Computed values

| Crystal | Space group | Theory | Cell parameter a [Å] | Lattice parameter c [Å] | D_calc [g cm⁻³] | Mean nearest-neighbor separation [Å] | Minimum first-shell coordination distance d_min of S [Å] | Longest S bond length in the first coordination shell [Å] |
|---|---|---|---|---|---|---|---|---|
| trigonal ZrSn2S2Se4 | P3m1, trigonal | r²SCAN+D3(BJ) | 3.765 | 18.33 | 5.230 | 2.647 | 2.570 | 2.605 |